hexagonal GaN, Ge_{N}, μ_tot(q = +2) = 3 μB, μ_tot(q = +1) = 2 μB, q = +1 in a metastable atomic configuration | HSE06 hybrid DFT (remark: the carrier changes its orbital on the way; such barriers missed their lab check, and real ones can be far lower) | Marcus electron-capture barrier, q = +2 1.48 eV | classical hole capture barrier at charge +1 from the configuration coordinate diagram 0.07 eV | Marcus barrier for hole capture in charge state +1 0.05 eV
InGaZnO4 (P2/m), Se_{O}, ordered-cation cell, O site, neighbours 1 Ga + 3 In, d_avg = 2.15 Å, M = 1 μB (q = +1), M = 0 μB (q = 0), metastable at q = +1 | r2SCAN meta-GGA (remark: one charge is never the lowest (negative U); from an extrapolated curve; such barriers missed their lab check, and real ones can be far lower) | Marcus electron-capture barrier, q = +1 0.52 eV | classical hole capture barrier at charge 0 from the configuration coordinate diagram 0.10 eV | Marcus barrier for hole capture in charge state 0 0.11 eV
zinc blende SiGe (F-43m), vanadium interstitial defect, ordered compound, not a random alloy, M_tot(q = +1) = 2 μB, M_tot(q = 0) = 1 μB, q = +1 in a local, not global, energy minimum | HISS (remark: a lower electronic state was found; the spin is unsure; the carrier changes its orbital on the way; such barriers missed their lab check, and real ones can be far lower) | Marcus electron-capture barrier, q = +1 0.00 eV
4H-SiC, Rh_{Si}, hexagonal Si site, spin moment 0 μB in charge state +1 and 1 μB in charge state 0 | r2SCAN meta-GGA (remark: such barriers missed their lab check, and real ones can be far lower) | Marcus electron-capture barrier, q = +1 0.95 eV | classical hole capture barrier at charge 0 from the configuration coordinate diagram 1.00 eV | Marcus barrier for hole capture in charge state 0 0.84 eV
monoclinic Ga2O3, Vac_{O}, O site, CN = 3 (Ga), d_avg = 1.87 Å, M = 1 μB (q = +1), 0 μB (q = 0), metastable at q = +1 | HISS (remark: one charge is never the lowest (negative U); such barriers missed their lab check, and real ones can be far lower) | Marcus electron-capture barrier, q = +1 0.23 eV
diamond cubic Si (Fd-3m), vacancy of Si next to a vacancy of Si, net spin 0 μB at charge 0 and 1 μB at charge -1 | HISS (remark: may be a broken-symmetry spin state; the spin is unsure; the carrier moves to other atoms on the way, and a lower barrier may exist; the carrier changes its orbital on the way; such barriers missed their lab check, and real ones can be far lower) | Marcus electron-capture barrier, q = 0 0.03 eV
alpha-Al2O3 (R-3c), Vac_{O}, net magnetization 0 μB (q = 0), 1 μB (q = -1) | HISS (remark: one charge is never the lowest (negative U); from an extrapolated curve; such barriers missed their lab check, and real ones can be far lower) | Marcus electron-capture barrier, q = 0 0.17 eV
beta-Si3N4 (P63/m), Si on N's site next to a vacancy of N, on the N site with 3 Si neighbours at a mean 1.73 Å and the N site with 3 Si neighbours at a mean 1.74 Å, net spin 0 μB at charge +2 and 1 μB at charge +1, in a metastable form at charge +1 | DD-r2SCAN (remark: such barriers missed their lab check, and real ones can be far lower) | Marcus electron-capture barrier, q = +2 1.77 eV | classical hole capture barrier at charge +1 from the configuration coordinate diagram 1.89 eV | Marcus barrier for hole capture in charge state +1 1.41 eV
bixbyite In2O3, vanadium replacing In, In site surrounded by 6 O atoms averaging 2.19 Å away, m_tot(q = +2) = 0 μB, m_tot(q = +1) = 1 μB | r2SCAN meta-GGA (remark: the host also self-traps holes; from an extrapolated curve; such barriers missed their lab check, and real ones can be far lower) | Marcus barrier for hole capture in charge state +1 0.06 eV
w-AlN, Y_{Al}–Vac_{Al} complex, μ_tot(q = +1) = 2 μB, μ_tot(q = 0) = 3 μB, q = 0 in a metastable atomic configuration | DD-r2SCAN (remark: the same atoms are lower as another defect; a lower electronic state was found; such barriers missed their lab check, and real ones can be far lower) | Marcus electron-capture barrier, q = +1 0.50 eV | Marcus barrier for hole capture in charge state 0 1.25 eV
HfO2 (Pca2_1), Vac_{O}, O site, CN = 4 (Hf), d_avg = 2.18 Å, M = 0 μB (q = +2), 1 μB (q = +1), metastable at q = +1 | HISS (remark: such barriers missed their lab check, and real ones can be far lower) | Marcus electron-capture barrier, q = +2 0.17 eV | classical hole capture barrier at charge +1 from the configuration coordinate diagram 2.05 eV | Marcus barrier for hole capture in charge state +1 1.32 eV
Ge-I, Rh_{Ge}, net magnetization 0 μB (q = +1), 1 μB (q = 0) | HSE06 hybrid DFT (remark: the carrier changes its orbital on the way; such barriers missed their lab check, and real ones can be far lower) | Marcus electron-capture barrier, q = +1 0.41 eV | Marcus barrier for hole capture in charge state 0 0.07 eV
m-ZrO2, Mo_{Zr}, net magnetization 2 μB (q = 0), 3 μB (q = -1) | HSE06 hybrid DFT (remark: the host also self-traps holes; such barriers missed their lab check, and real ones can be far lower) | Marcus barrier for hole capture in charge state -1 1.24 eV
zinc-blende GaAs (F-43m), vacancy of As, net spin 0 μB at charge +3 and 1 μB at charge +2 | HSE06 hybrid DFT (remark: one charge is never the lowest (negative U); other motions may carry the capture; such barriers missed their lab check, and real ones can be far lower) | Marcus electron-capture barrier, q = +3 0.34 eV
alpha-quartz SiO2 (P3_221), C_{O}, net magnetization 2 μB (q = 0), 1 μB (q = -1) | HISS (remark: such barriers missed their lab check, and real ones can be far lower) | Marcus electron-capture barrier, q = 0 0.51 eV
diamond (C), Ni_{C}, net magnetization 1 μB (q = +1), 2 μB (q = 0) | HSE06 hybrid DFT (remark: the spin is unsure; the carrier changes its orbital on the way; such barriers missed their lab check, and real ones can be far lower) | Marcus barrier for hole capture in charge state 0 1.64 eV
sinoite (Si2N2O), Vac_{Si}, μ_tot(q = -2) = 0 μB, μ_tot(q = -3) = 1 μB, q = -2 in a metastable atomic configuration | DD-r2SCAN (remark: a lower electronic state was found; other motions may carry the capture; one vibration describes it poorly; such barriers missed their lab check, and real ones can be far lower) | Marcus barrier for hole capture in charge state -3 0.05 eV
wurtzite ZnO (P63mc), N on O's site, net spin 2 μB at charge +3 and 1 μB at charge +2 | HSE06 hybrid DFT (remark: one charge is never the lowest (negative U); such barriers missed their lab check, and real ones can be far lower) | Marcus electron-capture barrier, q = +3 0.06 eV | classical hole capture barrier at charge +2 from the configuration coordinate diagram 0.05 eV | Marcus barrier for hole capture in charge state +2 0.06 eV
rutile (TiO2), Ag_{Ti}, net magnetization 1 μB (q = -2), 0 μB (q = -3) | HSE06 hybrid DFT (remark: depends on the cell's size; the host also self-traps holes; such barriers missed their lab check, and real ones can be far lower) | Marcus barrier for hole capture in charge state -3 0.30 eV
zircon-type HfSiO4, Vac_{O}, net magnetization 0 μB (q = 0), 1 μB (q = -1) | HSE06 hybrid DFT (remark: one charge is never the lowest (negative U); the carrier changes its orbital on the way; such barriers missed their lab check, and real ones can be far lower) | Marcus electron-capture barrier, q = 0 0.04 eV